When BaAgAs (P-6m2, no. 187) is calculated with r²SCAN+rVV10, the imaginary part of the dielectric constant due to interband transitions at 3 eV is 8.1 and the imaginary part of the dielectric constant due to interband transitions at 5 eV is 6.5.

When Ca2RhAg3 (R-3m) is calculated with r²SCAN, the real relative permittivity (n² − k²) at 633 nm is -6.6 and the imaginary part of the relative permittivity at 633 nm is 22.

When TiMoSb4 (Cm, no. 8) is calculated with r²SCAN, the solar absorptance α_s (opaque) is 48 %, the visible light transmittance of a 10 nm film is 18 %, the width of the energy range where the principal components of Re ε differ in sign is 0.00 eV and the interband ε_2 averaged over 800–2500 nm is 21.

We ran HSE on LiUIBr4 (C2/m, no. 12) and found that its calculated smallest direct gap is 2.76 eV.